DFT results

## monoclinic HfO2 (P21/c), W on Hf's site, net spin 1 μB at charge +1 and 2 μB at charge 0
HISS results
remark: the host also self-traps holes; from an extrapolated curve; such barriers missed their lab check, and real ones can be far lower
classical capture barrier from the configuration-coordinate curves (hole capture at charge 0): 2.28 eV

## indium gallium zinc oxide (InGaZnO4) (P2/m), substitutional platinum on the gallium site, ordered cations, spin moment of 1 μB in the 0 charge state and 0 μB in the -1 charge state
HSE06 results
remark: such barriers missed their lab check, and real ones can be far lower
classical capture barrier from the configuration-coordinate curves (electron capture at charge 0): 0.08 eV
Marcus capture barrier (electron capture at charge 0): 0.08 eV
Marcus capture barrier (hole capture at charge -1): 0.31 eV

## elemental silicon (Si), vacancy–carbon defect pair (V_Si–C_Si), total spin moment of 1 μB in the +1 charge state and 0 μB in the 0 charge state
r2SCAN results
remark: the spin is unsure; may be a broken-symmetry spin state; the carrier changes its orbital on the way; from an extrapolated curve; such barriers missed their lab check, and real ones can be far lower
classical capture barrier from the configuration-coordinate curves (electron capture at charge +1): 0.85 eV

## β-trisilicon tetranitride, substitutional bismuth on the silicon site, total spin moment of 0 μB in the -1 charge state and 1 μB in the -2 charge state
r2SCAN results
remark: it has rearranged away from the named sites; such barriers missed their lab check, and real ones can be far lower
classical capture barrier from the configuration-coordinate curves (electron capture at charge -1): 0.01 eV
Marcus capture barrier (electron capture at charge -1): 0.01 eV

## 4H-carborundum, interstitial platinum, total spin moment of 0 μB in the 0 charge state and 1 μB in the -1 charge state
HISS results
remark: from an extrapolated curve; such barriers missed their lab check, and real ones can be far lower
classical capture barrier from the configuration-coordinate curves (electron capture at charge 0): 0.04 eV
Marcus capture barrier (electron capture at charge 0): 0.03 eV
Marcus capture barrier (hole capture at charge -1): 1.67 eV

## gallium mononitride (GaN), vacancy–tin defect pair (V_Ga–Sn_Ga), total spin moment of 3 μB in the +1 charge state and 2 μB in the 0 charge state
HSE06 results
remark: the spin is unsure; from an extrapolated curve; such barriers missed their lab check, and real ones can be far lower
classical capture barrier from the configuration-coordinate curves (electron capture at charge +1): 2.03 eV
classical capture barrier from the configuration-coordinate curves (hole capture at charge 0): 0.04 eV

## monoclinic gallium sesquioxide, vacancy–vacancy defect pair (V_O–V_O), on O bonded to 3 Ga at 1.91 Å on average and O bonded to 4 Ga at 2.01 Å on average, magnetization 1 μB per cell at charge +3 and 0 μB per cell at charge +2, not the lowest-energy form at charge +2
r2SCAN results
remark: one charge is never the lowest (negative U); the pair isn't bound at some charges; the host also self-traps holes; such barriers missed their lab check, and real ones can be far lower
classical capture barrier from the configuration-coordinate curves (hole capture at charge +2): 0.04 eV
Marcus capture barrier (hole capture at charge +2): 0.04 eV

## aluminium nitride (AlN), substitutional ruthenium on the aluminum site, total spin moment of 1 μB in the +2 charge state and 0 μB in the +1 charge state
DD-r2SCAN results
remark: from an extrapolated curve; such barriers missed their lab check, and real ones can be far lower
classical capture barrier from the configuration-coordinate curves (hole capture at charge +1): 0.19 eV

## hexagonal lanthanum sesquioxide (P-3m1), lanthanum-site vacancy, total spin moment of 0 μB in the -1 charge state and 1 μB in the -2 charge state, with a metastable structure in the -2 charge state
HSE06 results
remark: a lower electronic state was found; one charge is never the lowest (negative U); the carrier changes its orbital on the way; one vibration describes it poorly; the host also self-traps holes; such barriers missed their lab check, and real ones can be far lower
classical capture barrier from the configuration-coordinate curves (hole capture at charge -2): 0.09 eV
Marcus capture barrier (hole capture at charge -2): 0.06 eV

## sapphire (aluminum(III) oxide), interstitial ruthenium, total spin moment of 1 μB in the +3 charge state and 0 μB in the +2 charge state, with a metastable structure in the +3 charge state
DD-r2SCAN results
remark: from an extrapolated curve; such barriers missed their lab check, and real ones can be far lower
classical capture barrier from the configuration-coordinate curves (hole capture at charge +2): 0.59 eV

## alpha-quartz silicon(IV) oxide, substitutional fluorine on the oxygen site, total spin moment of 1 μB in the 0 charge state and 0 μB in the -1 charge state, with a metastable structure in the -1 charge state
HISS results
remark: one charge is never the lowest (negative U); such barriers missed their lab check, and real ones can be far lower
classical capture barrier from the configuration-coordinate curves (electron capture at charge 0): 0.02 eV
Marcus capture barrier (electron capture at charge 0): 0.02 eV

## baddeleyite (zirconium(IV) oxide), substitutional lithium on the zirconium site, total spin moment of 1 μB in the 0 charge state and 0 μB in the -1 charge state
HSE06 results
remark: such barriers missed their lab check, and real ones can be far lower
classical capture barrier from the configuration-coordinate curves (electron capture at charge 0): 0.88 eV
Marcus capture barrier (electron capture at charge 0): 0.78 eV

## bixbyite In2O3 (Ia-3), Be on In's site, on the In site with 6 O neighbours at a mean 2.19 Å, net spin 2 μB at charge +1 and 1 μB at charge 0
DD-r2SCAN results
remark: the same atoms are lower as another defect; the host also self-traps holes; from an extrapolated curve; such barriers missed their lab check, and real ones can be far lower
classical capture barrier from the configuration-coordinate curves (hole capture at charge 0): 0.03 eV